Calculated properties

| crystal | space group | functional | remark | energy of mixing from K2SCl4Br2 and K2SCl4I2 in the I4/m structure [meV/atom] |
|---|---|---|---|---|
| K2SCl4IBr | I4 | hybrid DFT (HSE06) | doubtful: it includes the strain energy of another functional's geometry | 4.456 |